Simulation summary

Compound; Theory; Remark; Result
orthorhombic LaLuO₃(100) on cubic ZnGa₂O₄(110); r²SCAN+rVV10; -; "ideal work of separation (W_sep) 2.58 J/m²; minimum distance across the interface d_min 1.86 Å; interface dipole Δ -1.88 eV"
HfSSe/ZrSSe heterobilayer; r²SCAN+rVV10; -; "binding energy per unit area 13.90 meV/Å²; separation between the two sheets 3.425 Å; interface dipole Δ -0.025 eV"
GaS/Sb₂Te₂Se heterobilayer; HSE06 with r²SCAN's spin-orbit shift; -; "theoretical energy gap of Sb₂Te₂Se 0.762 eV; theoretical energy gap of GaS 3.297 eV"
Cu₂Sb/4H-SiC(0001) Schottky contact; r2SCAN; -; interfacial energy σ 1.69 J/m²
hexagonal TaSi₂(10-10) on tetragonal CuAlS₂(101); r²SCAN+rVV10; this method failed a lab check: work of separation; ideal work of separation (W_sep) 1.80 J/m²
monolayer WSe2 on VTe2; r²SCAN+rVV10 with HSE06 band edges; this method failed a lab check: a barrier's change between two contacts, against spectra; "n-type Schottky barrier height 1.314 eV; p-type Schottky barrier height 0.436 eV"
cubic ZrRu(100) on orthorhombic AlInN₂(010) [wurtzite (10-10)]; r²SCAN+rVV10; -; "minimum distance across the interface d_min 2.08 Å; interface dipole Δ 0.21 eV"
tetragonal HgCdTe₂(001) [zincblende (100)] on MoSi2-type OsAl₂(001); r²SCAN+rVV10 with HSE06 band edges; -; "valence band offset ΔEv (positive if lower in OsAl₂) -0.06 eV; conduction band offset ΔEc (positive if lower in OsAl₂) -0.66 eV"
tetragonal CdZnTe₂(100) [zincblende (110)] on SnSe(100) [Pnma]; r²SCAN+rVV10; -; "ideal work of separation (W_sep) 0.29 J/m²; minimum distance across the interface d_min 3.23 Å; interface dipole Δ 0.34 eV"
In₀.₆₂₅Al₀.₀₆₂₅Ga₀.₃₁₂₅P–GaAs heterointerface, pseudomorphic on GaAs(001); HSE06 + spin-orbit coupling; -; "conduction band offset ΔEc (positive if lower in In₀.₆₂₅Al₀.₀₆₂₅Ga₀.₃₁₂₅P) -0.084 eV; valence band offset ΔEv (positive if lower in GaAs) -0.449 eV; theoretical energy gap of In₀.₆₂₅Al₀.₀₆₂₅Ga₀.₃₁₂₅P 1.837 eV; theoretical energy gap of GaAs 1.304 eV"
NbPd₃/ZnO(0001) Schottky contact; r²SCAN with HSE06 band edges; this method failed its lab check; "n-type Schottky barrier height -0.06 eV; p-type Schottky barrier height 2.56 eV"
Cmcm TlI(001) on P21/m V2O5(001); r²SCAN+rVV10 with HSE06 band edges; -; valence band offset ΔEv (positive if lower in V₂O₅) 2.71 eV
rhombohedral AlF₃(01-12) on trigonal BeF₂(10-10); r²SCAN+rVV10; -; "ideal work of separation (W_sep) 2.15 J/m²; minimum distance across the interface d_min 1.55 Å; interface dipole Δ 1.20 eV"
Y(0001) bonded to V₂C(111); r²SCAN+rVV10; -; "separation work 3.18 J/m²; adhesion work (no more than twice the surface energy of the metal) 2.42 J/m²; Young contact angle θY 0 degrees; separation between the metal and substrate slabs 1.48 Å"
In0.6875Ga0.3125As/In0.5Ga0.5As on InP(001); HSE06 + spin-orbit coupling; -; "conduction band offset ΔEc (positive if lower in In₀.₆₈₇₅Ga₀.₃₁₂₅As) 0.124 eV; valence band offset ΔEv (positive if lower in In₀.₅Ga₀.₅As) 0.051 eV; theoretical energy gap of In₀.₆₈₇₅Ga₀.₃₁₂₅As 0.477 eV; theoretical energy gap of In₀.₅Ga₀.₅As 0.652 eV"
cubic TiW(100) [bcc (100)] on tetragonal Ba₂HfS₄(001); r²SCAN+rVV10; -; "minimum distance across the interface d_min 2.48 Å; interface dipole Δ 1.51 eV"
tetragonal SrGa₄(101) on a trigonal Ge₂Sb₂Te₅(0001) substrate; r²SCAN+rVV10 with HSE06 band edges; this method failed a lab check: a barrier's change between two metals on one substrate; "n-type Schottky barrier height 0.12 eV; p-type Schottky barrier height 0.22 eV"
antiferroelectric PbZrO₃(001) on layered hexagonal MgMoN₂(10-12); r²SCAN+rVV10; -; "ideal work of separation (W_sep) 2.08 J/m²; minimum distance across the interface d_min 1.97 Å; interface dipole Δ -0.95 eV"
NaTa0.5Nb0.5O3/La0.5Bi0.5InO3 on BaTiO3(001); a dielectric-dependent hybrid + spin-orbit coupling; -; "valence band offset ΔEv (positive if lower in La₀.₅Bi₀.₅InO₃) -0.573 eV; theoretical energy gap of NaTa₀.₅Nb₀.₅O₃ 3.544 eV; theoretical energy gap of La₀.₅Bi₀.₅InO₃ 4.018 eV"
amorphous Hf₀.₇Al₀.₃O₁.₈₅–1L MoS₂ interface; r²SCAN with hybrid band edges; "a learned potential made the glass; this method failed its lab check"; "conduction band offset (CBO, Hf₀.₇Al₀.₃O₁.₈₅ relative to MoS₂) 2.30 eV; valence band offset (VBO, hole barrier) 1.988 eV"
cubic InAs(110) on tetragonal InGaSb₂(112) [zincblende (110)], fit 2; HSE06; not checked against measurements; "valence band offset ΔEv (positive if lower in InGaSb₂) -0.70 eV; conduction band offset ΔEc (positive if lower in InGaSb₂) -0.53 eV"
TaPt₃/CdTe(001) Schottky contact; r2SCAN; -; interfacial energy σ 1.19 J/m²
As in the Ti matrix (T = 900 K); r2SCAN; -; "Gibbs energy of GB segregation -0.422 eV; solute segregation energy at the strongest trapping site -0.420 eV; volume increase per atom of solute in solid solution -5.699 Å3"
amorphous HfSiO₄ with a CoTi metal gate; r2SCAN; a learned potential made the glass; "separated-electrode WF 3.324 eV; work of adhesion Wad for rigid separation 2.103 J/m²"